Simulation summary

Q: What does r2SCAN+rVV10 give for SmNdO3(01-12) [R-3, #148] (remark: 4f levels left out)?
A: The ionization potential is 4.38 eV.

Q: What does DFT (r2SCAN) give for the (110) surface of La3Ti2Ge4N11 [P42bc]?
A: The ionization potential is 3.45 eV.

Q: What does DFT (r2SCAN) give for GaSiCN(11-20) [R3m, #160]?
A: The ionization potential is 5.37 eV.

Task: estimate the DFT (r2SCAN) result for antifluorite Li2S(111).
Answer: ionization potential 4.80 eV

Task: estimate the DFT (r2SCAN) result for Ti2HfO6(010) [Pbcn, #60].
Answer: ionization potential 7.36 eV

Q: What does r2SCAN+rVV10 give for Cr2Zn2NaO10H3(001) [C2/m, #12] (spin polarization neglected)?
A: The ionization potential is 7.05 eV.

Task: estimate the DFT (r2SCAN) result for orthorhombic MgSiN2(100).
Answer: ionization potential 4.91 eV

Q: What does r2SCAN+rVV10 give for Pt2HgSe3(0001) [P-3m1, #164]?
A: The ionization potential is 5.31 eV.

Q: What does DFT (r2SCAN) give for B6TeO12(02-21) [R-3, #148]?
A: The ionization potential is 8.22 eV.

Task: estimate the r2SCAN+rVV10 result for AgRbSe2(100) [P4/mbm, #127].
Answer: ionization potential 5.62 eV

Q: What does r2SCAN+rVV10 give for InCd6Sb4I3(111) [Fm-3m, #225]?
A: The ionization potential is 5.61 eV.

Q: What does DFT (r2SCAN) give for Hf7PtBa8O24(10-12) [P-3m1, #164]?
A: The ionization potential is 4.16 eV.